TiSi (titanium monosilicide) (space group Fm3̄m)
functional: vdW-DF-C09
volume per atom: 16.2 Å3/atom

φ-AgIn2 (space group I4/mcm), -1% biaxial strain in the (001) plane
functional: DFT (PBEsol)
unit cell dimension a: 6.759 Å
c: 5.639 Å
mass per unit volume: 8.702 g/cc
mean nearest-neighbor separation: 2.885 Å
shortest Ag–X distance (X in the first shell): 2.820 Å
maximum distance from Ag to its first-shell neighbors: 2.918 Å
measured: unstrained AgIn2 (γ, CuAl2 type (C16), I4/mcm): a = 6.87, c = 5.6 Å

cuprite-type argentous oxide, at 3 GPa
functional: DFT (PBEsol)
remark: doubtful: the gap is so narrow that the bands may be crossed or inverted
calculated electronic band gap: 0.06 eV
measured: Ag2O (Pn-3m) at ambient pressure: band gap = 1.2 eV (approximate value)

B₆O (hexaboron monoxide) (space group R3̄m), -3% biaxial strain in the (0001) plane, other dimensions held
functional: DFT (PBEsol)
effective mass of electrons: 0.33 mₑ